First-principles data

Crystal & Space group & Case & Theory & Remark & Result \\
\hline
w-AlN & - & point defect Ag$_\text{i}$, in the lowest-energy configuration along its migration path & DFT (PBEsol) & not checked against measurements & relaxation volume (charge state +1, electron reservoir at the VBM) 17.5 Å³; relaxation volume ΔV$_{rel}$ of the +1 charge state, Fermi energy at the conduction band edge 24.1 Å³ \\
bare (111) face of copper & - & reaction CH3S* → CH3* + S* at a full inhibitor layer of methanethiol (bound by MeSH → CH3S* + ½ H2; 6.1 per nm²), simulation cell cross-section 1.48 nm² & optB88-vdW//r2SCAN+rVV10 & r2SCAN+rVV10 missed its lab check on layers' densities and losses & reaction barrier 1.28 eV \\
non-crystalline Si$_{3}$N$_{4}$ with 4.3 surface NH$_{2}$ and 4.3 surface NH per square nanometer & - & reaction N-H* + HfCl4 → N-HfCl3* + HCl at a full inhibitor layer of pivalic acid (bound by tBuCOOH + NH2* → C5H9O2* + NH3; 3.4 per nm²), less one molecule per cell,, simulation cell cross-section 1.16 nm² & optB88-vdW//r2SCAN+rVV10 & not checked against measurements; from a constrained structure, not a true saddle; its edge-sharing tetrahedra may be unusually reactive; one patch of a glass that a learned potential made; the slab has a lower form; the true top may be higher & E$_{TS}$ − E(separated reactants) 0.51 eV; E$_{a}$ from the adsorbed state 1.86 eV; inhibitor-induced shift in transition-state energy (inhibited minus uninhibited surface, each at its best site) 1.74 eV \\
amorphous mixed oxide of indium, gallium and zinc in the atomic proportions 1:3:6 & - & O atom (bonded to 1 In and 3 Zn at 1.91 to 2.22 Å), quenched sample no. 1, free of defects & DFT (r2SCAN) & such values missed their lab check; a learned potential made the glass & ¹⁷O quadrupolar coupling constant C_Q -3.53 MHz; quadrupolar asymmetry parameter η$_{Q}$ 0.71 \\
ferroelectric orthorhombic HfO$_{2}$ & - & point defect O$_\text{i}$, minimum-energy configuration at every charge state & DD-r2SCAN & not checked against measurements & (0/-2) transition level above the valence band 2.71 eV; dε(0/-2)/dP, referenced to the VBM 4 meV/GPa; pressure coefficient of the (0/-2) transition level relative to the conduction band, as depth below the CBM 7 meV/GPa \\
loss of one H atom from adsorbed CH$_{3}$CH$_{2}$CH$_{2}$C to the Ru(10$\bar{1}$1) surface, leaving CH$_{3}$CH$_{2}$CHC* and H* & - & - & r2SCAN+rVV10//rev-vdW-DF2 & not checked against measurements & ΔE$_{rxn}$ (species adsorbed separately) -0.10 eV \\
SiH3SiHSiH3 adsorbed on Si-terminated C54-TiSi2(111) & - & - & optB88-vdW//rev-vdW-DF2 & the same calculation in rev-vdW-DF2 missed its lab check & energy of formation from SiH$_{4}$(g) and H$_{2}$(g) -0.70 eV \\
gas-phase reaction ReBr2 → ReBr + Br & - & - & ωB97M-V//PBE0-D3(BJ) & a ground state's spin is unsure & bond dissociation energy at 298 K (as an enthalpy) 378.4 kJ mol⁻¹; ΔG$_{rxn}$ at 298 K and 1 bar 341 kJ mol⁻¹; ΔG$_{rxn}$ at 500 K and 1 bar 313 kJ mol⁻¹; ΔG$_{rxn}$ at 700 K and 1 bar 285 kJ mol⁻¹ \\
anatase TiO$_{2}$ & - & point defect Fe$_\text{Ti}$, atoms exchanged with reservoirs of the pure elements & hybrid DFT (HSE06) & a hybrid suits this metal reservoir poorly; not checked against measurements & defect formation energy E^f for a mid-gap Fermi level 5.81 eV; q minimizing the formation energy E$_{f}$(q) at E$_{F}$ = E$_{g}$/2 above the VBM -1 e; energy of formation for net charge +2 with the electron chemical potential at the VBM 4.83 eV; energy of formation for net charge +1 with the electron chemical potential at the VBM 5.63 eV; energy of formation for net charge 0 with the electron chemical potential at the VBM 6.57 eV; energy of formation for net charge -1 with the electron chemical potential at the VBM 7.65 eV \\
SiH2(NEt2)2 adsorbed on bare Si(100), with buckled dimers (p(2×2)) & - & coverage 0.42 per nm², reacted: split into SiC4H12N (on Si) and C4H10N (on Si), 1 Si-N bond opened & RPBE-D3//r2SCAN+rVV10 & the same calculation in r2SCAN+rVV10 missed its lab check; other products may be lower & energy change on reactive adsorption of the gas-phase molecule (negative if exothermic) -2.62 eV \\
the gas-phase dissociative electron attachment e⁻ + ScCl2(OEt) → ScCl2⁻ + OEt & - & - & CCSD(T)//ωB97X-D3(BJ) & not checked against measurements; spin-contaminated; a structure keeps a stray imaginary mode & E$_{th}$ (thermochemical, 0 K) 3.77 eV \\
amorphous Ta$_{2}$O$_{5}$ with 4.7 OH/nm² & - & reaction O-H* + HfCl4 → O-HfCl3* + HCl, 1.27 nm² surface unit cell, gas-phase pressure of 10 Pa & transition-state theory on r2SCAN+rVV10 & not checked against measurements; one patch of a glass that a learned potential made; other bonds change too; the slab has a lower form; with estimated vibrations & Arrhenius-form activation energy for release of the gaseous product from the surface at 250 °C 0.28 eV; log10 of the prefactor of desorption of the gaseous product in s⁻¹ at 250 °C 15.5; decadic logarithm of the rate constant for release of the gaseous product from the surface in s⁻¹ at 250 °C 12.8 \\
Al & Fm-3m & free-standing 0.66 nm diameter [110] nanowire, 6 atoms per repeat & RPBE on rescaled r2SCAN geometries & this method missed its lab check on elements' work functions & work function Φ 4.29 eV \\
β-Ga2O3 (C2/m) with Zr on 2.5% of the Ga sites (9.5×10²⁰ cm⁻³) & - & periodic array of neutral dopants, site beside 6 O, at the undoped r2SCAN lattice, no spin-orbit coupling & DFT (r2SCAN) & not checked against measurements & n/N$_{D}$ 1 \\
Al(C$_{2}$H$_{5}$)(CH$_{3}$O)(ads) → Al(C$_{2}$H$_{5}$)(ads) + CH$_{3}$O(ads) on Al$_{3}$Ta(110) with Al termination & - & - & rev-vdW-DF2 & this method missed its lab check; the saddle has no imaginary mode on a rigid slab; the top lies below the separated reactants or products & activation barrier relative to the adsorbed reactant 0.58 eV \\
gas-phase dissociative ionization e⁻ + i-C3F7I → i-C3F7 + I⁺ + 2 e⁻ & - & parent molecule: heptafluoro-2-iodopropane & ωB97M-V//ωB97X-D3(BJ) & - & E$_{th}$ (thermochemical, 0 K) 12.41 eV \\
free-standing (111) slab of polar orthorhombic (Pca21) Hf$_{0.5}$Zr$_{0.5}$O$_{2}$ with 5 cation layers & - & c as the polar axis, Hf layers alternating with Zr layers, 45 Å² surface cell with 4 H$_{2}$O added to each side and 1 H⁺ removed from the positive side and placed on the negative side & LDA on r2SCAN+rVV10 geometries & not checked against measurements; some molecules are loosely bound and turn easily; sensitive to the arrangement of H & vacuum level difference between the polar faces (positive minus negative) 0.63 eV \\
InGaZnO$_{4}$ in a low-density amorphous state at 5.24 g/cm³ & - & O atom (neighbours Zn at 1.95 Å (which has 4 O), Zn at 1.98 Å (4 O), In at 2.09 Å (5 O), In at 2.24 Å (6 O)), quenched sample no. 6, free of defects & HSE06 ΔSCF on r2SCAN geometries & not checked against measurements; a learned potential made the glass & oxygen 1s core-level binding energy minus its mean value in the film without defects -0.24 eV \\
gas-phase dissociative ionization e⁻ + FeCpCl → FeCp⁺ + Cl + 2 e⁻ & - & - & r2SCAN-D4//ωB97X-D3(BJ) & not checked against measurements & E$_{th}$ (thermochemical, 0 K) 11.46 eV \\
aqueous conversion of [Sn(OH)4(H2O)2] (distorted octahedral, singlet) to [Sn(OH)4] (tetrahedral, singlet) & - & water gained or lost referenced to the liquid & LC-ωPBE-D3(BJ)/SMD//B3LYP-D4 with no outer waters & not checked against measurements & Gibbs energy change under standard-state conditions at 25 °C 7.2 kJ mol⁻¹ \\
reaction in which H$_{2}$PO$_{4}$⁻ helps water split the Si–N bond of the silicon nitride model fragment Si(NH$_{2}$)$_{3}$-N(SiH$_{3}$)$_{2}$ in an aqueous medium & - & 3 additional explicit water molecules, 1 M etchant, associative mechanism & ωB97M-V/SMD//B3LYP-D4 & this method missed its lab check; in ωB97M-V/SMD it lies below a neighboring minimum, so is no barrier from that side & G(TS2) − G(separated reactants) for H transfer at 25 °C 10.2 kJ mol⁻¹ \\
amorphous mixed oxide of indium, gallium and zinc in the atomic proportions 1:1:2 & - & O atom (bonded to 4 Zn; 3.44 Å from the defect) at interstitial H (charge -1; as H on metal; nearest metals Zn at 1.6 Å, Zn at 1.9 Å, Zn at 2.6 Å, Ga at 2.8 Å and Zn at 3.2 Å) & DFT (r2SCAN) & such values missed their lab check; a learned potential made the glass; usually not the lowest form at this charge & ¹⁷O quadrupolar coupling constant C_Q -2.32 MHz; quadrupolar asymmetry parameter η$_{Q}$ 0.27 \\
amorphous Al2O3 with 7.2 OH per nm² & - & Mo(CO)6 adsorbed on a full inhibitor layer of acetic acid (bound by AcOH + OH* → C2H3O2* + H2O; 5.4 per nm²), less one molecule per cell,, 1.11 nm² cell & ωB97M-V//r2SCAN+rVV10 & not checked against measurements; one patch of a glass that a learned potential made; the reference layer relaxed to a lower form; the slab has a lower form & E$_{ads}$ of the molecule (negative = bound) -0.79 eV \\
gas-phase reaction InMe2(SiH3) → InMe2 + SiH3 & - & - & a collision-limit estimate on CCSD(T)//PBE0-D3(BJ) & not checked against measurements & log10 of the upper limit to the high-pressure-limit rate constant (s⁻¹) at 200 °C -11.3; log10 of the upper limit to the high-pressure-limit rate constant (s⁻¹) at 300 °C -6.3; log10 of the upper limit to the high-pressure-limit rate constant (s⁻¹) at 400 °C -2.8 \\
Ba & Cmcm & r2SCAN structure, axes a < c < b & r2SCAN + SOC + Boltzmann transport with a constant mean free path & the same calculation in r2SCAN missed its lab check; the structure isn't fully relaxed; the lattice has imaginary phonons at 295 K in one or more functionals & effective carrier density derived from the magnitude of the averaged Hall coefficient at 295 K 0.522 ×10²² cm⁻³; ratio of Hall mobility to mean free path (in nm) at 295 K 3.56 cm²/Vs \\
the reaction O2* → 2 O* on Rh(111) precovered with 1.3 acac per nm² & - & 1.57 nm² cell, acac: acetylacetonate & rev-vdW-DF2 & this method missed its lab check on clean surfaces' barriers & activation barrier relative to the adsorbed reactant 0.05 eV; reverse E$_{a}$ relative to isolated adsorbed products 2.70 eV \\
gaseous Mo(CO)4(NH3) & - & name: amminetetracarbonylmolybdenum & B2GP-PLYP-D3(BJ)//ωB97X-D3(BJ) & not checked against measurements & vertical ionisation energy (VIE) 7.79 eV; adiabatic ionization energy 7.59 eV; EA_vert 0.94 eV; AEA 1.11 eV; VDE of the anion 1.35 eV \\
aluminum and niobium co-doped HfO$_{2}$, antipolar orthorhombic phase (Pbca), at 3.12% and 3.12% of cation sites, respectively & - & fully relaxed, single Hf$_{30}$AlNbO$_{64}$ SQS & DFT (PBEsol) & not checked against measurements & shortest lattice parameter of the pseudocubic cell 4.979 angstrom; b$_{pc}$ (a$_{pc}$ ≤ b$_{pc}$ ≤ c$_{pc}$) 5.034 angstrom; length of the longest pseudocubic cell edge 5.200 angstrom \\
methylated amorphous SiO$_{2}$ with 2.8 × 10¹⁴ Si-CH$_{3}$/cm² and 1.4 × 10¹⁴ OH/cm² (SiOCH model) & - & reaction O-H* + RuCpEt(CO)2 → O-RuEt(CO)2* + CpH (RuCpEt(CO)2 = dicarbonyl(cyclopentadienyl)(ethyl)ruthenium), 1.45 nm² surface unit cell, gas-phase pressure of 10 Pa & transition-state theory on HSE06-D3(BJ)//r2SCAN+rVV10 & r2SCAN+rVV10 missed its lab check on sticking probabilities; one patch of a glass that a learned potential made; the slab may have a lower form & Arrhenius activation energy referenced to the adsorbed state at 250 °C 1.25 eV; lg(k/s⁻¹) for the reaction starting from the adsorbed state, 250 °C 0.8; base-10 logarithm of the reverse rate coefficient in s⁻¹ at 250 °C 10.1; log10 γ (γ = reaction probability per collision) at 250 °C -11.7 \\
gaseous RuH2F & - & name: fluorodihydridoruthenium & ωB97M-V//ωB97X-D3(BJ) & a species has a lower, rearranged form & spin degeneracy of the electronic ground state 2 \\
AlNi & Pm$\bar{3}$m & freestanding (111) thin film (t = 0.74 nm), 9 atomic layers, Al-terminated on both sides, ordered F adlayer of 7.1 atoms/nm² on the top surface & DFT (r2SCAN) & this method missed its lab check on elements' work functions & mean work function φ (upper and lower surfaces) 5.78 eV \\
reaction Mo(CH2CHCH2)Cp(CO)2* → Mo(CH2CHCH2)(CO)2* + (Cp)* on Mo(110) precovered with 2.9 CH2CHCH2 per nm² & - & cell cross-section 1.75 nm^2 & rev-vdW-DF2 & this method missed its lab check on clean surfaces' barriers; the layer rearranges into a higher form than its reference, and a lower one may exist; the search may have missed a lower arrangement of the layer; a lower path may have been missed; only an estimate, as no saddle converged; DFT didn't follow the whole path & TS energy vs. gas-phase reactant 0.52 eV \\